ZrSn2S3Se3 (space group R3, No. 146) by r²SCAN+rVV10 -> enthalpy of formation -0.8 eV per atom
In4Al2P3As3 (space group P3m1, No. 156) by r²SCAN -> enthalpy of formation -0.4 eV per atom
Al2Mo5 (space group C2/m, No. 12) by HSE -> enthalpy of formation -0.1 eV per atom
WC-type zirconium monotelluride by MACE-MPA-0 (machine-learned potential) -> enthalpy of formation -0.9 eV per atom
Y4Ru4Ga (space group C2/m) by r²SCAN -> enthalpy of formation -0.4 eV per atom
ordered Ta2V3Ge0.5Si0.5 (space group P-3m1, No. 164) by r²SCAN -> enthalpy of formation -0.3 eV per atom
Nb2V2C3N (space group R-3m) by r²SCAN -> enthalpy of formation -0.7 eV per atom
FeSi (iron monosilicide) (space group P6/mmm, No. 191) by LDA -> enthalpy of formation -0.4 eV per atom [lab value: FeSi (P213): formation enthalpy -80.3 kJ/mol (298 K)]
ordered In0.625Ga0.375S (space group Pm, No. 6) by HSE (remark: doubtful: it includes the strain energy of another functional's geometry) -> enthalpy of formation -0.6 eV per atom
VW3O8 (space group Pmmm, No. 47) by LDA (remark: doubtful: it includes the strain energy of another functional's geometry) -> enthalpy of formation -2.5 eV per atom
Pd3Ni2AgIn2 (space group R3m, No. 160) by optPBE-vdW (remark: doubtful: it includes the strain energy of another functional's geometry) -> enthalpy of formation -0.2 eV per atom
AsSb (space group P63mc, No. 186) by r²SCAN+rVV10 -> enthalpy of formation 0.2 eV per atom
Tl2CuNiCl6 (space group P-3m1, No. 164) by LDA (remark: doubtful) -> enthalpy of formation -0.9 eV per atom
Ta4RuCo4Ni (space group P4/mmm, No. 123) by PET-OMat-S (machine-learned potential) -> enthalpy of formation -0.2 eV per atom
V2NbCo3 (space group P4/mmm, No. 123) by SevenNet-0 (machine-learned potential) (remark: doubtful: it relaxed to a cell whose proportions differ from the given one's by over 8%) -> enthalpy of formation -0.1 eV per atom
Rb2FeBr5 (space group I4mm) by HSE (remark: not the ground state; doubtful: it includes the strain energy of another functional's geometry) -> enthalpy of formation -1.4 eV per atom
ordered Mg0.5Cd0.5Cl (space group P63/mmc, No. 194) by vdW-DF-C09 -> enthalpy of formation -1.5 eV per atom
CaIn2PbCl6 (space group R3, No. 146) by PET-OMAD-S (machine-learned potential) -> enthalpy of formation -1.4 eV per atom
Sn3Si4Ge7 (space group R3m, No. 160), R3m atomic arrangement with 29% mixed pairs by r²SCAN -> enthalpy of formation 0.1 eV per atom
wurtzite magnesium monosulfide (space group P63mc, No. 186), initial structure: wurtzite by r²SCAN-L -> enthalpy of formation -1.6 eV per atom [lab value: MgS (Fm-3m): formation enthalpy -84.39 kcal/mol, or -1.83 eV/atom (298 K)]
Ta2Zn2C (space group R-3m, No. 166) by GGA-PBEsol -> enthalpy of formation -0.3 eV per atom
ordered Si0.5Sn0.5 (space group P3m1, No. 156) by LDA -> enthalpy of formation 0.1 eV per atom
BeTiIrAl (space group F-43m, No. 216) by HSE -> enthalpy of formation -0.8 eV per atom
Au2InBi2 (space group P21/m) by SevenNet-0 (machine-learned potential) (remark: doubtful: it relaxed to a cell whose proportions differ from the given one's by over 8%) -> enthalpy of formation -0.1 eV per atom